gaseous AlF3(C2H4), name: (ethylene)trifluoroaluminium / ωB97M-V//ωB97X-D3(BJ) / C 2p character of the added electron's orbital after structural rearrangement of the anion: 86 % / rms radius of the added electron's orbital after rearrangement of the anion: 1.6 angstrom
gaseous Ir(allyl)(CO)3, name: (allyl)tricarbonyliridium / ωB97M-V//ωB97X-D3(BJ) / C 2p character of the added electron's orbital after structural rearrangement of the anion: 63 % / O 2p character of the added electron's orbital after structural rearrangement of the anion: 23 % / residual weight of the rearranged anion's excess-electron orbital after projection onto the occupied free-atom shells: 10 % / rms radius of the added electron's orbital after rearrangement of the anion: 2.4 angstrom
gaseous Cu(allyl)2, name: bis(allyl)copper / ωB97M-V//ωB97X-D3(BJ) / C 2p character of the added electron's orbital after structural rearrangement of the anion: 59 % / Cu 3d character of the added electron's orbital after structural rearrangement of the anion: 24 % / Cu 4s character of the added electron's orbital after structural rearrangement of the anion: 14 % / rms radius of the added electron's orbital after rearrangement of the anion: 2.0 angstrom
gaseous CoMe(CO)4, name: tetracarbonyl(methyl)cobalt / ωB97M-V//ωB97X-D3(BJ) / C 2p character of the added electron's orbital after structural rearrangement of the anion: 41 % / O 2p character of the added electron's orbital after structural rearrangement of the anion: 22 % / Co 3d character of the added electron's orbital after structural rearrangement of the anion: 13 % / C 2s character of the added electron's orbital after structural rearrangement of the anion: 11 % / residual weight of the rearranged anion's excess-electron orbital after projection onto the occupied free-atom shells: 8 % / rms radius of the added electron's orbital after rearrangement of the anion: 2.2 angstrom
gaseous Ru(allyl)2(CO)2, name: bis(allyl)dicarbonylruthenium / ωB97M-V//ωB97X-D3(BJ) / C 2p character of the added electron's orbital after structural rearrangement of the anion: 38 % / Ru 4d character of the added electron's orbital after structural rearrangement of the anion: 36 % / C 2s character of the added electron's orbital after structural rearrangement of the anion: 12 % / O 2p character of the added electron's orbital after structural rearrangement of the anion: 5 % / residual weight of the rearranged anion's excess-electron orbital after projection onto the occupied free-atom shells: 8 % / rms radius of the added electron's orbital after rearrangement of the anion: 2.1 angstrom